We ran RPBE on calcia (CaO) (space group Fm-3m, #225) (under (001)[110] shear, all other stress components relaxed) (remark: not checked against measurements) and found that its engineering shear strain at peak shear stress is 24.5 %.
When ZrAl3 (space group I4/mmm) (D023 structure, in shear on (001) along [110], other stresses relaxed) is calculated with RPBE (remark: not checked against measurements), the engineering shear strain at peak shear stress is 19 %.
When CuZn (space group Pm-3m, #221) (under (110)[1-11] shear, all other stress components relaxed) is calculated with r2SCAN (remark: not checked against measurements; so low a stress is rough, and there may be a later peak), the engineering shear strain at peak shear stress is 5.2 %.
When WSe2 (space group P63/mmc) (2H polytype, in shear on (0001) along [1-100], other stresses relaxed) is calculated with r2SCAN+rVV10 (remark: not checked against measurements), the engineering shear strain at peak shear stress is 5.2 %.
We ran RPBE on gallium(III) antimonide (GaSb) (space group F-43m, #216) (under (001)[100] shear, all other stress components relaxed) (remark: not checked against measurements) and found that its engineering shear strain at peak shear stress is 24.5 %.
We ran PBEsol on elemental iron (Fe) (space group Im-3m, #229) (under (112)[11-1] shear, all other stress components relaxed) (remark: not checked against measurements; functionals differ widely for this metal; in PBEsol an instability sets in before the peak) and found that its engineering shear strain at peak shear stress is 35 %.
When vanadium mononitride (VN) (space group Fm-3m, #225) (under (001)[110] shear, all other stress components relaxed) is calculated with r2SCAN (remark: not checked against measurements; in r2SCAN the structure is unstable, or nearly so, even before it's strained; run without spin, though a magnetic state lies lower at the highest stress; earlier instabilities weren't tested), the engineering shear strain at peak shear stress is 38.5 %.
When Mo5Si3 (space group I4/mcm) (W5Si3-type structure, in shear on (110) along [1-11], other stresses relaxed) is calculated with PBEsol (remark: not checked against measurements), the engineering shear strain at peak shear stress is 23.3 %.